Calculated properties

* Hg3Zn3Se4S2 (I-42d), (105) surface: DFT (r2SCAN) (remark: perhaps lowered by a distortion) surface energy per unit area 0.39 J/m^2
* BiHgO2Cl (001) surface (C2/m, No. 12): r2SCAN+D4 surface energy per unit area 0.38 J/m^2
* La15Pt44B16 (001) surface (I4/mmm, No. 139): DFT (r2SCAN) surface energy per unit area 1.27 J/m^2
* BaAl2Te4 (310) surface (P4/nbm, No. 125): r2SCAN+rVV10 surface energy per unit area 0.41 J/m^2
* SrMgSiO4 (010) surface (Pnma, No. 62): DFT (r2SCAN) surface energy per unit area 1.07 J/m^2
* palmierite-type Ba3Nb2O8 (01-12) surface: DFT-PBEsol surface energy per unit area 0.59 J/m^2
* Na3PO3S (R3c), (01-12) surface: DFT (r2SCAN) surface energy per unit area 0.44 J/m^2
* HoPd2Si (Pnma), (110) surface: DFT (r2SCAN) surface energy per unit area 1.46 J/m^2
* Sr3Ti2O7 (001) surface (P4/mmm, No. 123): DFT (r2SCAN) surface energy per unit area 0.75 J/m^2
* MoGeSi (102) surface (Pnma, No. 62): DFT (r2SCAN) surface energy per unit area 1.94 J/m^2
* Sc2TaS6 (P-31m), (001) surface: r2SCAN+D4 surface energy per unit area 0.17 J/m^2
* W5N6 (11-20) surface (P63/mcm, No. 193): r2SCAN+rVV10 surface energy per unit area 3.16 J/m^2